substitutional V at the Si site near the interface between SiO₂ and the polar faces of 4H-SiC, 4H-SiC(000-1)/SiO₂, C face, interface 2, 1.3 Å inside the SiC, site coordination 4 C / HSE06 hybrid DFT (remark: one site in one model) / net spin moment (charge state 0): 1 μB / length of the V atom's shortest bond, to C (charge state 0): 1.951 Å / intrinsic atomic orbital (IAO) charge of the V atom (charge state 0): 1.16 e / largest Hirshfeld spin of one atom, on V (charge state 0): 0.96 μB
N on O's site with added H near the interface of amorphous SiO2 on amorphous InGaZnO4, 6.3 Å into the amorphous InGaZnO4 from interface 2 / HSE06 hybrid DFT (remark: one site in one model) / net spin moment (charge state +2): 0.00 μB
an O vacancy near the interface of HfO2/SiO2 on Si(001), 3.6 Å into the amorphous HfO2 from interface 3, the second interface of SiO2 with HfO2, at a site bonded to 3 Hf / HSE06 hybrid DFT (remark: one site in one model) / net spin moment (charge state 0): 0.00 μB / shortest distance across the vacancy, Hf-Hf (charge state 0): 3.11 Å
interstitial hydrogen near the interface between Al₂O₃ and Ge(001), 5.8 Å into the amorphous Al2O3 from interface 2, the lower (001) face of Ge against Al2O3, bonded to 1 O at charge +1, bonded to 2 Al at charge -1 / HSE06 hybrid DFT (remark: one site in one model; its depth differs with its charge) / net spin moment (charge state -1): 0.00 μB / length of the H atom's shortest bond, to Al (charge state -1): 1.821 Å / intrinsic atomic orbital (IAO) charge of the H atom (charge state -1): -0.24 e